Q: What does PBEsol+DMFT give for Heusler AlCo2Ti (Fm-3m) (+1% uniaxial strain along [001])?
A: The largest screened d-shell local moment in the paramagnetic phase is 0.336 Bohr magnetons, the largest equal-time local magnetic moment of any d shell is 1.583 Bohr magnetons and the m*/m_band is 1.637.

Q: What does PBEsol+DMFT give for ordered FeS0.25Te0.75 (P4mm)?
A: The largest screened d-shell local moment in the paramagnetic phase is 1.785 Bohr magnetons, the largest equal-time local magnetic moment of any d shell is 2.333 Bohr magnetons and the m*/m_band is 3.615.

Q: What does PBEsol+DMFT give for NiGe2 (C2/m)?
A: The largest screened d-shell local moment in the paramagnetic phase is 0.021 Bohr magnetons, the largest equal-time local magnetic moment of any d shell is 0.996 Bohr magnetons and the m*/m_band is 1.114.

Q: What does PBEsol+DMFT give for TiCoSi (titanium cobalt silicide) (Pnma)?
A: The largest screened d-shell local moment in the paramagnetic phase is 0.149 Bohr magnetons, the largest equal-time local magnetic moment of any d shell is 1.615 Bohr magnetons and the m*/m_band is 1.252.